* In2Ga2P3As [Amm2]: GW (G₀W₀@PBE) theoretical bandgap 1.3 eV
* ScNbC2 [R-3m], (10-10) surface, 3.7 Å film: AM05 valence band maximum below the vacuum level 3.3 eV
* ZrO2, (100) film, about 9 Å thick: WC valence band maximum below the vacuum level 5.1 eV
* WTiC2 [P-6m2], (11-20) surface, 5.4 Å film: PBEsol WF 4.4 eV
* SnBiSbTe4, two-dimensional structure: r2SCAN E_vac − E_CBM 4.1 eV
* Pt2CdSn [P-6m2], (11-20)-oriented surface, 8.3 Å thick film: r2SCAN (remark: doubtful: it includes the strain energy of another functional's geometry) surface energy σ 1.1 J/m2
* gamma-TiCu [P4/nmm], (100)-oriented surface, 7.8 Å thick film: LDA surface energy σ 2.7 J/m2
* CdZnTiSe4 [I-4], indium-on-cadmium substitution (In_Cd), -3% biaxial strain in the (001) plane, 1/5 doping: PBEsol lattice constant a 5.401 Å, c lattice constant 11.80 Å, mean dopant–neighbour distance over the 4 closest atoms 2.604 Å, volume change per atom -0.068 %
* rutile TiO2, (110)-oriented surface, 6.6 Å thick film: PBE E_vac − E_CBM 5.1 eV; vs measured: TiO2 (rutile, P42/mnm): electron affinity 4 eV (single crystal, derived from Au barrier height, assuming effective mass 9 m0, Au Schottky barrier)
* δ′-Ti2N, (110)-oriented surface, 5.8 Å thick film: PBE electronic density of states near the Fermi level (within about 0.2 eV) 1.008 states/eV per atom
* beta-Ge3N4, (0001)-oriented surface, 7.8 Å thick film: revTPSS theoretical bandgap 0.8 eV
* InGaAlP3 [Imm2], (010)-oriented surface, 7.9 Å thick film: LDA E_vac − E_CBM 4.4 eV
* CdHgZn2S4 [P3m1], under +2.4% of biaxial strain in the (0001) plane: HSE06@PBE theoretical widest gap in the density of states around E_F 1.758 eV, theoretical energy gap between occupied and unoccupied states 1.758 eV
* SnPbSi2S6 [R3]: PBEsol electron band mass 0.68 m0
* beta-Si3N4, gallium-on-silicon substitution (Ga_Si), sublattice concentration 1/12: PBE+D3 (remark: doubtful: the moment doesn't fit the electron count, so bands are partly filled on this k-mesh) net spin magnetisation per cell 0.699 μB, largest atomic spin magnetic moment 0.100 μB
* Hg2ZnTe3 [C2], neutral mercury vacancy (V_Hg), -2% biaxial strain in the (100) plane of the ordered structure, 24-atom supercell: PBEsol mean outward relaxation of the nearest neighbours around the defect -0.195 Å, greatest distance moved by any host atom 0.637 Å
* ZrPtSi [F-43m]: PBEsol lattice constant a 6.067 Å, density ρ 9.353 g/cm^3, mean nearest-neighbor separation 2.627 Å, shortest nearest-neighbor distance 2.627 Å
* RuCoSi2 [P21], (100) surface, 4.6 Å film: PBEsol mean nearest-neighbor separation 2.317 Å, distance between the top and bottom atomic planes of the slab 3.343 Å, shortest nearest-neighbor distance 2.309 Å
* Cu4SnP10 [R3m], Ge substituting for P (site 1 of 4), 1 in 20: r2SCAN+rVV10 theoretical energy gap between occupied and unoccupied states 0.000 eV
* ZrSiN2O [Cc]: LDA (remark: doubtful: it includes the strain energy of another functional's geometry) formation energy per atom -2.1 eV per atom
* Sn3GeS7Se [P3m1]: PET-OMAD-S+D3(BJ) (machine-learned potential) G_VRH 25.77 GPa, aggregate Young's modulus Y (VRH) 65.22 GPa, elastic constant C11 129.3 GPa, elastic constant C12 42.65 GPa, elastic constant C13 23.51 GPa, elastic constant C33 44.20 GPa
* Ta5Si3 [Fmmm]: PBEsol lattice constant a 9.192 Å, b 9.201 Å, c lattice constant 11.81 Å
* CoAgAl2, (110)-oriented film, roughly 8 angstroms thick, using the ordered phase's crystallographic axes: PBEsol (remark: doubtful) DOS spin polarization near E_F -5.40 %
* HfSi2N4 [I-42d]: PBEsol formation energy per atom -1.3 eV per atom
* ordered Hf0.75Ti0.25N [I4/mmm]: WC electronic density of states near the Fermi level (within about 0.4 eV) 0.369 states/eV per atom
* PtAu [P4/mmm], Zn substituting for Au (next to 8 Au and 4 Pt), 1 in 12: PBEsol (remark: doubtful) electronic density of states near the Fermi level (within about 0.4 eV) 0.853 states/eV per atom
* NiAs-type CrTe, (10-10)-oriented surface, 7.2 Å thick film: PBE (remark: doubtful) electronic density of states near the Fermi level (within about 0.2 eV) 0.320 states/eV per atom, DOS spin polarization near E_F 71.11 %
* Sr4As2O [I4/mmm], (100)-oriented surface, 9.6 Å thick film: SevenNet-0 (machine-learned potential) surface energy σ 0.5 J/m2
* TiNbO4 [Cmmm], (100)-oriented surface, 13.1 Å thick film: MACE-MPA-0 (machine-learned potential) surface energy σ 0.5 J/m2
* Li2TaNbO6 [R-3]: MACE-MPA-0+D3(BJ) (machine-learned potential) elastic constant C44 106.7 GPa, Poisson's ratio (Voigt–Reuss–Hill average) 0.231, longitudinal acoustic velocity (polycrystalline average) 6.827 km s⁻¹, shear sound speed (polycrystalline) 4.040 km s⁻¹, Debye temperature from elastic constants 603.2 K
* Hf5ZrN6 [P31m], neutral N vacancy, 36-atom cell, from the pure elements: PBE (remark: doubtful) defect formation enthalpy ΔH_f 3.2 eV
* cristobalite-type BPO4 [I-4], Ge substituting for B, 1 in 5: r2SCAN net spin magnetisation per cell 1 μB, largest atomic spin magnetic moment 0.318 μB